Compound & Symmetry & Case & Theory & Calculated E$_{gap}$ [eV] \\
\hline
CrPtNi3 & C2/m & - & HISS & 0.00 \\
Al$_{2}$MgO$_{4}$ spinel & No. 227 & - & HSE06 hybrid DFT & 7.20 \\
intermetallic Hf$_{2}$Mn$_{3}$Ga(10-10) & No. 194 & 12.7 Å film & HSE06 hybrid DFT & 0.00 \\
CsKS (cesium potassium sulfide) & No. 129 & (1 0 0) slab, 15.1 Å film & HSE06 hybrid DFT & 2.49 \\